Simulation summary

Crystal; System; Theory; Remark; Thermochemical threshold E_th(0 K) [eV]
gas-phase dissociative electron attachment e⁻ + Zn(NEt2) → Zn + NEt2⁻; -; r²SCAN-D4//ωB97X-D3(BJ); not checked against measurements; -0.09
gas-phase dissociative ionization e⁻ + SnEt2Cl → SnEt2⁺ + Cl + 2 e⁻; -; r²SCAN-D4//ωB97X-D3(BJ); not checked against measurements; 10.50
gas-phase dissociative electron attachment e⁻ + WOCl4(PMe3) → WOCl3(PMe3)⁻ + Cl; -; B2GP-PLYP-D3(BJ)//ωB97X-D3(BJ); not checked against measurements; 0.65
electron-attachment-induced fragmentation of vapor-phase RhOBr into RhBr⁻ and neutral O; -; r²SCAN-D4//ωB97X-D3(BJ); not checked against measurements; 2.61
the gas-phase dissociative ionization e⁻ + HfCl(NH2)3 → HfCl(NH2)2 + NH2⁺ + 2 e⁻; -; B2GP-PLYP-D3(BJ)//ωB97X-D3(BJ); not checked against measurements; 15.72
gas-phase dissociative electron attachment e⁻ + InH3(NCMe) → InH3⁻ + MeCN; NCMe: acetonitrile; PBE0-D3(BJ)//ωB97X-D3(BJ); not checked against measurements; -0.05
electron-induced fragmentation of gas-phase BF into F⁺, a neutral boron atom and 2 outgoing electrons; -; CCSD(T)//ωB97X-D3(BJ); not checked against measurements; 25.08
gas-phase dissociative ionization e⁻ + InH2Ph → InHPh + H⁺ + 2 e⁻; -; r²SCAN-D4//ωB97X-D3(BJ); not checked against measurements; 16.54
dissociative ionization of gaseous Ru(C6H6) by electron impact yielding Ru⁺ + C6H6 + 2 e⁻; -; B2GP-PLYP-D3(BJ)//ωB97X-D3(BJ); "not checked against measurements; an atom's spin-orbit lowering may be too small"; 9.24
the gas-phase dissociative electron attachment e⁻ + InMe2(hfac) → InMe2⁻ + hfac; hfac: hexafluoroacetylacetonato; PBE0-D3(BJ)//ωB97X-D3(BJ); not checked against measurements; 3.18
polar dissociation of an isolated IrF2 molecule to IrF⁺ and F⁻ by electron impact; -; B2GP-PLYP-D3(BJ)//ωB97X-D3(BJ); not checked against measurements; 10.90
gas-phase ion-pair formation e⁻ + ZrMeCl2 → ZrMeCl⁺ + Cl⁻ + e⁻; -; PBE0-D3(BJ)//ωB97X-D3(BJ); not checked against measurements; 8.45